Computed values

With r2SCAN+rVV10, we obtain for a C atom (bonded to 3 H and Al; one of 2 alike) of intact adsorbed AlMe2Cl on Si(100)-(2×1), with one NH2 and one H on each dimer, and every NH2 on the same side of the row (coverage 0.85 per nm²) a shortest C–H bond length of 1.09 Å, a longest C–H bond of 1.10 Å, a r(C-Al) of 1.96 Å and a z coordinate relative to the highest non-hydrogen atom of the slab without adsorbate of 2.8 Å.
With r²SCAN, we obtain for an O atom (bonded to 2 In and 1 Ga; 2.56 Å from the defect) at interstitial H (charge -1; as a hydroxyl; nearest metals Ga at 2.5 Å, In at 2.6 Å, In at 2.8 Å, In at 2.9 Å and In at 3.0 Å) in amorphous ternary oxide containing indium and gallium in a mole ratio of 1 to 1 (remark: not checked against measurements; a learned potential made the glass; metals trap two of the electrons, and in HSE06 such forms are almost never as stable as charge +1; includes a lasting rearrangement of the glass; without the cell's charged background, about 0.2 eV higher per unit of positive charge; with the core hole its sign may differ) an initial-state oxygen 1s core-electron binding energy minus its mean value in the film without defects of -0.25 eV and an initial-state ΔBE(O 1s) vs. the same atom without the defect of 0.04 eV.
With RPBE, we obtain for regular network In-O bond near the interface of a-InGaZnO4 with an a-Al2O3 overlayer (2.0 Å into the amorphous InGaZnO4 from interface 1, total charge 0, reaction: among the atoms of In-O + HF, a step that breaks In-O, In-O, In-O, In-O, Zn-O, O-Al and O-H and forms In-O, In-O, In-F, In-O, O-Al, O-Al and O-H) (remark: one path at one site in one model; a more direct path may be much lower; not checked against measurements) a ΔETS vs. neutral site + HF(g) of 0.59 eV.
Calculations on the gas-phase reaction AlH2(MeCp) → AlH + cyclo[C(CH3)CHCH2CHCH] with r2SCAN-D4//PBE0-D3(BJ) (remark: the same calculation in ωB97M-V missed its lab check on main-group barriers; the saddle lies below the separated products; a bond opens before this saddle, over an unknown barrier) yield an activation enthalpy ΔH‡ at 298 K, one step of 195.5 kJ mol⁻¹.
Calculations on one impact of a neutral 75 eV Ar atom on single MoS2 sheet (incident along the normal, aimed at a point 0.1 Å from the middle of the widest gap between the top atoms, on a line that passes 1.73 Å from S at the top and 1.87 Å from S at the top, slab at 0 K, depths below the host's highest atom, negative above it) with r2SCAN molecular dynamics (remark: one trajectory, not a mean) yield a nearest-neighbor distance dNN of the projectile at 0.7 fs of 3.70 Å, a nearest-neighbor distance dNN of the projectile at 4.1 fs of 3.14 Å, a nearest-neighbor distance dNN of the projectile at 7.5 fs of 2.63 Å, a nearest-neighbor distance dNN of the projectile at 11 fs of 2.19 Å, a nearest-neighbor distance dNN of the projectile at 14.6 fs of 1.90 Å and a nearest-neighbor distance dNN of the projectile at 18.5 fs of 1.85 Å.
With r²SCAN, we obtain for fcc Cu(111) roughened by a half-monolayer strip of its own atoms between two straight steps (steps about 13.1 Å apart, 66 Å² surface cell) (remark: not checked against measurements) a share of surface-reflected electrons that conserve k∥ of 0.27 and an interband reflection fraction for electrons of 0.00.
Calculations on the aqueous reaction HF + Zr(OH)3(OZrF(OH)2) → ZrF2(OH)2 + Zr(OH)4 (undissociated molecules at 1 mol/L in pure water, no explicit solvent) with PBE0-D3(BJ)/SMD//B3LYP-D4 (remark: checked against only a few measurements; the continuum hydrates HF too weakly) yield a G(products) − G(reactants) at 25 °C of -43.3 kJ mol⁻¹.
Calculations on the reaction Li(CO)2* + F* → Li vacancy + LiF(CO)2(g) at a top Li atom (originally bonded to 5 F) on LiF (100) (1.18 nm² cell) with r2SCAN+rVV10 (remark: not checked against measurements; a state may be metastable) yield an E_des of the etch product of 2.01 eV.
Calculations on an isolated neutral B–In atom pair (lowest electronic state found, head-on collision, by centre-of-mass energy) with scalar-relativistic ωB97M-V (remark: not checked against measurements) yield a distance of closest approach at 1000 eV of 0.3954 Å and a distance of closest approach at 3000 eV of 0.251 Å.
Calculations on gaseous Ti(SiH3)(OMe)3⁺ (doublet, rearranged, cation of: trimethoxo(silyl)titanium) with ωB97X-D3(BJ) yield a distance between Ti and Si of 3.335 Å and a d_min(Ti–O) of 1.755 Å.
With ωB97M-V//ωB97X-D3(BJ), we obtain for the gas-phase dissociative ionization e⁻ + InMe(NHMe) → InMe + NHMe⁺ (rearranged) + 2 e⁻ (remark: not checked against measurements) a 0 K thermochemical threshold energy of 7.24 eV.
Calculations on the reaction SiH3Cl* → SiH2Cl* + H* on Si-terminated tetragonal MoSi2(112) with RPBE//rev-vdW-DF2 (remark: not checked against measurements) yield a ΔrE for separately adsorbed species of -1.09 eV.
With transition-state theory on ωB97M-V//r2SCAN+rVV10, we obtain for the reaction O-H* + Zr(NMe2)4 → O-Zr(NMe2)3* + HNMe2 (with further changes of bonds; Zr(NMe2)4 = tetrakis(dimethylamido)zirconium) on amorphous SiO2 with 4.1×10¹⁴ OH/cm² (1.45 nm² cell, gas at 10 Pa) (remark: r2SCAN+rVV10 missed its lab check on sticking probabilities; an upper limit; no saddle was found; one patch of a glass that a learned potential made; other bonds change too; the slab has a lower form) a common logarithm of the net per-site reaction rate in s⁻¹ at 150 °C, competition from other reactions ignored of 4.2, a common logarithm of the net per-site reaction rate in s⁻¹ at 250 °C, competition from other reactions ignored of 4.1, a common logarithm of the net per-site reaction rate in s⁻¹ at 350 °C, competition from other reactions ignored of 4.1 and a common logarithm of the net per-site reaction rate in s⁻¹ at 450 °C, competition from other reactions ignored of 4.1.
With r²SCAN, we obtain for a single F atom inserted into amorphous Ti42Si8N50 (mean over cells, at the highest saddle of the easiest endless path) (remark: a learned potential made the glass) a distance from F to the nearest host atom of 1.90 Å and a coordination number of F of 4.3.
Calculations on benzotriazole adsorbed on bare NiSi(010), in the setting Pnma, whose b is the shortest axis (coverage 0.89 per nm², intact) with rev-vdW-DF2 (remark: not checked against measurements; may include a relaxation of the slab itself; the thin slab distorts; the surface is metastable, as it has a lower form) yield an electronic adsorption energy ΔE_ads, exothermic negative of -1.74 eV.
With optB88-vdW//rev-vdW-DF2, we obtain for NbI5(a) + Si(a) → NbI4(a) + SiI(a) on NbSi2(10-12) (Si-terminated) (remark: this method puts whole depositions too far uphill; the surface itself rearranges; a pose with a barely broken bond is lower) a ΔrE for separately adsorbed species of -1.08 eV.
Calculations on the point defect Ga_As in gallium(III) arsenide (charge -2) with r²SCAN (remark: such values missed their lab check; one k-point can split like atoms by about 0.3 eV) yield an initial-state As 3d core-level shift (CLS) in binding energy vs. pristine bulk, mean over 11 atoms 4.0 Å from the defect centre of -0.54 eV.
Calculations on wurtzite AlN with Ca on 8.33% of the cation sites and Ti on 8.33% of the cation sites ((0001) film at -1% biaxial strain, one quasi-random Al40Ca4Ti4N48 cell) with r²SCAN (remark: not checked against measurements) yield a cell length a of 3.152 Å and a lattice constant c of 5.066 Å.
With binary-encounter-Bethe (BEB) theory on Hartree-Fock orbitals with an ωB97M-V threshold, we obtain for gaseous Sc(NCO)3 (name: tris(isocyanato)scandium) (remark: not checked against measurements; Hartree-Fock's electronic state may differ from DFT's) a total electron-impact ionization cross section Q_ion(12 eV) of 0.0934 Å², a total electron-impact ionization cross section Q_ion(15 eV) of 1.16 Å², a total electron-impact ionization cross section Q_ion(20 eV) of 3.41 Å², a total electron-impact ionization cross section Q_ion(30 eV) of 8.06 Å², a total electron-impact ionization cross section Q_ion(50 eV) of 12.6 Å² and a total electron-impact ionization cross section Q_ion(70 eV) of 14.2 Å².
Calculations on O2/Ir(111) with RPBE//rev-vdW-DF2 (remark: the same calculation in rev-vdW-DF2 missed its lab check) yield an adsorbate binding energy (negative = attractive) of -0.87 eV and an E_form using H2O gas and H2 gas as references of 3.85 eV.
With RPBE//rev-vdW-DF2, we obtain for atomic Ti adsorbed on Si/Ti-terminated C54-TiSi2(131) (axes a < b < c) (remark: the same calculation in rev-vdW-DF2 missed its lab check) a formation energy with respect to Ti(s) of 0.27 eV.
Calculations on a Zn atom (bonded to 4 O; 3.99 Å from the defect) at interstitial H (charge -1; as H on metal; nearest metals Zn at 1.6 Å, Zn at 1.9 Å, Zn at 2.6 Å, Zn at 2.8 Å and Zn at 2.9 Å) in amorphous In-Ga-Zn oxide (In:Ga:Zn = 1:1:4) with LAK on r2SCAN geometries (remark: such values missed their lab check; a learned potential made the glass; usually not the lowest form at this charge; includes a lasting rearrangement of the glass) yield a C_Q (e²qQ/h) of ⁶⁷Zn of -19.8 MHz.
With RPBE//rev-vdW-DF2, we obtain for Ti(C2H5)(CH3)Cl2/Al3Ti(110) (Al-terminated) (remark: the same calculation in rev-vdW-DF2 missed its lab check) a reaction energy to form it from solid titanium and gaseous CH4, HCl and H2 of -0.66 eV.
With RPBE, we obtain for P substituting for Cu at the (101)[010] symmetric tilt grain boundary in θ-CuAl2 (1.08 solute atoms per nm²) (remark: not checked against measurements; a lower structure of the clean boundary exists; the solute's site lies off the boundary plane) a segregation energy relative to the equivalent site in bulk CuAl2 (negative if bound), most stable site of 0.04 eV.
Calculations on cubic Y3Ni6Ga2 (#229) (r2SCAN structure) with r²SCAN yield a ρ₀λ product (constant mean free path approximation) of 25.1 ×10⁻¹⁶ Ω m².
Calculations on the etch step *AlBr + *Br → AlBr2(g) (the Al is an adatom, and takes Br from the terrace) on NiAl(110) with 4.3 Br per nm² on its terrace (0.92 nm² cell) with r2SCAN+rVV10 (remark: the open-shell product is less sure) yield a ZPE correction to the reaction energy with products fully separated of -0.04 eV.
With RPBE, we obtain for a 3-atom Pt cluster on TiN(111) terminated by a complete O layer at the positions of the next N layer (lowest form found, unreacted with the surface) (remark: the same calculation in r2SCAN+rVV10 missed its lab check; a much lower form may have been missed; rests on an intact structure that is metastable against reacting with the surface; a cluster reacted with the surface in this method; an idealized termination) a formation energy per atom with respect to bulk metal of 2.23 eV and an average binding energy per atom of the supported cluster, free-atom reference (positive = bound) of 2.60 eV.
Calculations on the reaction triazole → C2H3N3* (with its ring open; triazole = 1,2,4-triazole) on clean (110) facet of W (1.13 nm² cell, gas at 10 Pa) with transition-state theory on r2SCAN+rVV10 (remark: this method missed its lab check on sticking probabilities; with estimated vibrations) yield a log₁₀ of the Arrhenius prefactor for the surface reaction starting from the adsorbed state, in s⁻¹, at 250 °C of 14.5 and a log k (base 10, k in s⁻¹) for the surface reaction from the adsorbed state at 250 °C of 11.2.
With LAK, we obtain for N_O in the W(110)/a-Al2O3/W(110) stack with 6.2 excess O per nm² (1.2 Å from the electrode's outer plane at interface 1, at a site bonded to 1 Al + 3 W, 8.8×10¹³ per cm²) (remark: one site in one model; not checked against measurements) a defect formation energy at the electrode Fermi level, referenced to N2 and O2 molecules of 2.15 eV.
With r2SCAN with HSE06 band edges, we obtain for the point defect N_F in alpha-aluminium fluoride a zero-phonon line for hole capture in charge state -1 of 7.03 eV, a lattice reorganization energy λ (h⁺ capture, initial q = -1) of 1.82 eV, an average phonon energy ⟨ħω⟩ for hole trapping at a defect of charge -1 of 70 meV, a S (Huang–Rhys, lower bound) for h⁺ capture at q = -1 of 26.0, a classical hole capture barrier from the configuration coordinate diagram (initial charge -1) of 3.72 eV and a PL band width W(300 K) for hole capture by the -1 state of 0.90 eV.
With PBE0-D3(BJ)//ωB97X-D3(BJ), we obtain for the gas-phase dissociative ionization e⁻ + CuCp(CNMe) → CuCp⁺ + CNMe + 2 e⁻ (CNMe: methyl isocyanide) (remark: not checked against measurements) a 0 K thermochemical threshold energy of 9.70 eV.
Calculations on the gas-phase reaction Ge(NH2)2(NMe2)2 → Ge(NH2)2(NMe2) + NMe2 with PBE0-D3(BJ) yield a reactant Ge-N distance to the leaving group of 1.826 Å, a summed Wiberg-Mayer bond order to the departing ligand of 0.82, a relaxed force constant of the dissociating bond of 323 N/m, a q_Bader(leaving ligand) in the reactant of -0.55 e and an electronic dissociation energy to frozen fragments of 326 kJ mol⁻¹.